First-principles data

According to ωB97M-V/C-PCM//B3LYP-D4, the wet-etch step in which HF and H$_3$O⁺ in water jointly break the Ge-Si bond of the SiGe cluster model GeH$_2$(SiH$_3$)-SiH$_3$ (3 additional explicit waters, 1 M preassociated etchant, dissociative mechanism) (remark: this method missed its lab check; no saddle was found, so a constrained structure stands in for it) has a TS2 free energy at 25 °C referenced to infinitely separated reactants (Ge-F bond forming, 2 H transfers) of 143.9 kJ/mol.
At the DFT (r2SCAN) level, 3C-SiC (F-43m) with B on 1.56% of the Si sites (7.6×10²⁰ cm⁻³) (periodic array of neutral dopants, at the undoped r2SCAN lattice, no spin-orbit coupling) (remark: the same calculation in HSE06 missed its lab check) shows a calculated host band gap change from the same number of free holes alone (jellium countercharge, no dopant atoms) of 0.019 eV, an optical effective mass of the undoped host with the same number of holes in a jellium background of 0.690 m₀ and an unscreened Drude plasma frequency of the pure host with equivalent jellium-compensated hole doping of 1.23 eV.
At the RPBE level, Sb substituting for Si at the coincidence interface of C54 TiSi2(001) with bcc Ta(110) (one solute atom per 1.18 nm², matched at 6:15 surface cells, rotated by 10.7°, Ta strained by 1.6% and 0.2%, with a the shortest axis and c the longest) (remark: the same calculation in r2SCAN missed its lab check; an idealized interface, with no sites tried inside the Ta; the conductor would break within itself first) shows a Δ(2γ_int) per solute atom in the Rice-Wang model, solute on the TiSi$_2$ fracture surface (negative = embrittling) of -1.01 eV.
At the PBEsol on HSE06 geometries level, the complex formed by a boron-on-aluminum substitution and a lithium-on-aluminum substitution in w-AlN (charge -1, spin 1/2, about C1 symmetry, nucleus: Al with 4 N at 1.87 to 1.95 Å, 1.95 Å from the atom with the most spin) shows a quadrupole coupling constant C$_Q$(²⁷Al) of 4.87 MHz and a ∫(ρ↑ − ρ↓) dV over the atom's Voronoi cell of 0.000 electrons.
At the LAK on r2SCAN geometries level, a Zn atom (bonded to 4 O; 3.69 Å from the defect) at an O vacancy (charge 0; the missing O was bonded to 2 Ga and 1 Zn; nearest metals Ga at 1.2 Å, Ga at 1.7 Å, Zn at 2.7 Å, Ga at 3.1 Å and Zn at 3.3 Å) in Ga-Zn-O in the amorphous phase (Ga:Zn at. ratio 1:1) (remark: such values missed their lab check; a learned potential made the glass) shows a ⁶⁷Zn quadrupolar coupling constant C_Q of 27.0 MHz.
At the DD-r2SCAN level, the complex formed by a fluorine-on-oxygen substitution and interstitial fluorine in InGaZnO$_4$ (indium gallium zinc oxide) (space group No. 10) (ordered cations, at the O site with nearest neighbours 2 Ga + 2 Zn (d$_{avg}$ = 1.99 Å), spin moment 1 μB in the +1 charge state and 0 μB in the 0 charge state) (remark: such values missed their lab check) shows a vertical PL energy, conduction band electron captured by the defect at q = +1 of 1.28 eV and a vertical photoionization energy for hole emission from charge state +1 of 2.80 eV.
At the optB86b-vdW on r2SCAN geometries level, a potassium-on-zirconium substitution in ZrB$_2$ (zirconium boride) (space group No. 191) (chemical potentials bounded by the elemental phases or spontaneous vacancy formation, competing compounds not considered) (remark: not checked against measurements; may not be converged with the cell's size) shows a dissolution energy of K from bulk K (Zr-rich) of 7.01 eV and a dissolution energy of K from bulk K (B-rich) of 3.85 eV.
At the PBEsol ΔSCF on HSE06 geometries level, a Ga atom (bonded to 1 O at 1.91 Å and 3 N at 1.93 to 1.94 Å; bonded to the added O; 1.7 Å into the GaN from the interface at the N face (000-1) of GaN) at an N dangling bond (backed by three Ga) with O in place of the N (charge 0; 1.2 Å into the GaN from the interface at the N face (000-1) of GaN) in a stack of Al$_2$O$_3$ on (0001) GaN (remark: atoms' shifts narrowly missed their lab check; one small model of the interface; the glass has partly ordered) shows a Ga 2p XPS chemical shift relative to the average binding energy inside defect-free GaN of 0.38 eV, an initial-state term of the Ga 2p XPS chemical shift, measured from the mean peak position within the GaN layer of the defect-free model of 0.19 eV and a Ga 2p final-state shift vs. the average peak position in the interior of the pristine GaN of 0.19 eV.
According to r2SCAN+rVV10, an F atom (in F5Ta; bonded to Ta; F-Ta 1.87 Å; one of 3 alike) of reacted TaF5 (turned into ClF5Ta (with Cl from the slab, on Si)) on Si(100)-(2×1), with one Cl on each dimer atom (coverage 0.85 per nm²) (remark: other products may be lower) has a vertical offset Δz from the highest non-H atom of the pre-adsorption surface of 1.5 Å.
According to HSE06 (partly with r2SCAN force constants) + T-matrix and Boltzmann transport, interstitial C in zinc-blende GeSi (space group F-43m) (ordered model, charge +1, 1 unpaired electron, no free-carrier scattering, 1e20 defects/cm³) (remark: the same calculation in r2SCAN missed its lab check on dopants that give free carriers; leaves out scattering by the defect's spin or reorientation; from a small supercell, whose images affect the defect strongly; the real, disordered material conducts heat much less well) has a lattice thermal conductivity κ$_L$ at 300 K with the defect modeled as a massless force-constant perturbation of 47.5 W m-1 K-1.
According to hybrid DFT (HSE06), a ruthenium-on-germanium substitution in rutile GeO$_2$ (charge 0, S = 1, approximately D2h symmetry) has a total spin population on the Ge atoms of 0.00 electrons, a total spin population on the O atoms of 0.49 electrons and a total spin population on the Ru atoms of 1.50 electrons.
At the hybrid DFT (HSE06) level, interstitial Al in BN (space group F-43m) (in the lowest form on its migration path) (remark: not checked against measurements) shows a lowest principal value of the force dipole tensor at defect charge q = +3, Fermi level at the top of the valence band (positive when it dilates the crystal) of 36.7 eV, an intermediate principal value of the elastic dipole tensor (positive = expansive) for charge state +3, Fermi level at the VBM of 41.8 eV and a maximum eigenvalue of the elastic dipole tensor P$_{ij}$ for q = +3 and E$_F$ = E$_{VBM}$ (positive = expansive) of 41.8 eV.
According to r2SCAN+rVV10//rev-vdW-DF2, the formation of 2 O* from O$_2$* on Rh(211) carrying 1.7 EtCp groups/nm² (surface cell area 1.78 nm²) (remark: the same calculation in rev-vdW-DF2 missed its lab check on clean surfaces' barriers; it may split as it lands; the slab's lower magnetic state isn't used) has a forward activation barrier from the adsorbed reactant of 0.25 eV.
At the DFT (r2SCAN) level, a Ga atom (bonded to 5 O; to 4 O without the defect; 3.50 Å from the defect) at an O vacancy holding one H (charge -1; as H on metal; the missing O was bonded to 2 Ga and 1 Zn; nearest metals Ga at 1.4 Å, Ga at 1.8 Å, Zn at 2.8 Å, Ga at 3.2 Å and Ga at 3.3 Å) in amorphous Ga-Zn oxide (Ga:Zn = 5:1) (remark: not checked against measurements; a learned potential made the glass; metals trap two of the electrons; without the cell's charged background, about 0.2 eV higher per unit of positive charge; with the core hole its sign may differ) shows a ΔE$_B$(Ga 1s, initial state) with respect to the pristine-film Ga average of -0.18 eV and a ΔE$_B$(Ga 1s, initial state) with respect to the same site in the defect-free cell of 0.01 eV.
According to DFT (r2SCAN), an O atom (bonded to 3 In at 2.04 to 2.09 Å) (the lower in coupling of 2 such) in In-Zn-O in the amorphous phase (In:Zn at. ratio 2:1) (quenched, defect-free, sample ID 3) (remark: such values missed their lab check; a learned potential made the glass) has a C_Q (e²qQ/h) of ¹⁷O of 5.03 MHz and an electric field gradient asymmetry parameter of 0.22.
At the hybrid DFT (HSE06) level, the complex formed by a gallium-on-aluminum substitution and a missing oxygen atom in θ-Al$_2$O$_3$ (charge -1, spin 1/2, on the Al site with 4 O at a mean 1.77 Å and the O site with 3 Al at a mean 1.79 Å, about C1 symmetry, nucleus: O with 3 Al at 1.75 to 1.89 Å, 1.89 Å from the atom with the most spin) shows a ¹⁷O hyperfine coupling (A$_{xx}$ + A$_{yy}$ + A$_{zz}$)/3 of -55.0 MHz, a ¹⁷O dipolar hyperfine coupling T (A∥ = a$_{iso}$ + 2T) of -6.59 MHz, a nuclear quadrupole coupling constant of ¹⁷O of 2.71 MHz, an asymmetry parameter η of 0.33, a ∫(ρ↑ − ρ↓) dV over the atom's Voronoi cell of 0.054 electrons and a N$_s$↑ − N$_s$↓ in the atom's PAW sphere of 0.006 electrons.
At the r2SCAN+rVV10 level, the etch step (*N)2(*NH)SiCl + HF(g) → (*N)(*NH)SiClF + *NH (HF breaking the Si-N back bond (to *N)) on β-Si3N4(0001) with 6.0 Cl and 6.0 NH per nm² (1.50 nm² cell) (remark: not checked against measurements) shows an energy change on adsorption of the intact reactant (negative if bound) of -0.18 eV, an energy of the product state with respect to the non-interacting reactants of 0.00 eV and a reaction energy at the most favourable site found (product relative to separated reactants) of -0.10 eV.
According to RPBE on rescaled rev-vdW-DF2 geometries, subsurface interstitial Cl under the Al-terminated Al3Ti(110) surface (1.4 Cl atoms/nm², most stable site 2.15 to 5 Å deep) (remark: the same calculation in rev-vdW-DF2 missed its lab check on pure metals; metastable, as a structure with a displaced host atom lies over 1 eV lower) has a solution energy E$_{sol}$ of Cl relative to HCl(g) − ½ H$_2$(g) (E$_{sol}$ < 0 exothermic) of 4.73 eV and an E − E(Cl on surface) of 5.77 eV.
At the DFT (r2SCAN) level, Cd migration by the vacancy mechanism in TiC (space group Fm-3m) (on Ti's site, paired with a vacancy of Ti, rich limits set by the pure elements or spontaneous vacancies, ignoring other compounds) (remark: this method missed its lab check; a lower path may be missing; diffusion in real samples may be far faster) shows a diffusion activation energy at the equilibrium vacancy concentration under Ti-rich conditions of 7.14 eV and a diffusion activation energy at the equilibrium vacancy concentration under C-rich conditions of 6.34 eV.
At the rev-vdW-DF2 level, substitutional Nb at a lattice site 0.7 Å below the stepped Ir(211) surface shows a signed vertical distance of Nb above the clean slab's top atoms of -0.63 Å, a Nb offset from the lattice site of 0.09 Å, a shortest d(Nb–Ir) of 2.63 Å, a Bader charge of the niobium atom of 1.44 e and a maximum host-atom displacement of 0.06 Å.
According to r2SCAN on HSE06 geometries, a mercury-on-tin substitution in rutile SnO$_2$ (charge -1, spin 1/2, about C2h symmetry, nucleus: Sn with 6 O at 2.03 to 2.08 Å, 3.74 Å from the atom with the most spin, mean of 4 alike) (remark: rough, as it's sensitive to the k-mesh; the isotropic part lacks core polarization) has an a$_{iso}$(¹¹⁹Sn) of 14.9 MHz and a ¹¹⁹Sn dipolar hyperfine coupling T (A∥ = a$_{iso}$ + 2T) of -4.35 MHz.
At the RPBE//r2SCAN+rVV10 level, the etch reaction CuCl(s) + Hhfac(g) → Cu(hfac)(g) + HCl(g) of bulk CuCl (space group F-43m) (remark: only r2SCAN+rVV10 has a lab check's verdict) shows an overall energy of reaction per atom etched of 1.49 eV.
According to r2SCAN+rVV10, HfI4 adsorbed on bare monoclinic ZrO2(-111) (coverage 0.75 per nm², intact) (remark: not checked against measurements) has an adsorption energy, negative when adsorption is favourable of -3.83 eV.
According to r2SCAN+rVV10, Mg,W-codoped polar orthorhombic Hf$_{0.5}$Zr$_{0.5}$O$_2$ (Pca2₁) with 6.25% Mg and 6.25% W on the cation sites (fully relaxed, one Hf$_{14}$Zr$_{14}$Mg$_2$W$_2$O$_{64}$ special quasirandom structure (SQS), single-domain, x_1 along the long axis and x_3 along P, with P referenced to fluorite) (remark: not checked against measurements) has a piezoelectric strain constant d$_{33}$ of -2.5 pm/V, a piezoelectric strain constant d$_{31}$ of -4.8 pm/V, a piezoelectric strain constant d$_{32}$ of -1.9 pm/V, a piezoelectric strain constant d$_{15}$ of -4.0 pm/V, a piezoelectric strain constant d$_{24}$ of 7.8 pm/V and a d$_{33}$,f of a substrate-clamped film along the c axis of -4.34 pm/V.